Computed values

At the HSE level, Mg15CdO16 in Cmmm, #65 shows a volume of 10 Å³ per atom.
At the r²SCAN level, GaAl3O6 in Ia-3, #206 shows a volume of 9 Å³ per atom.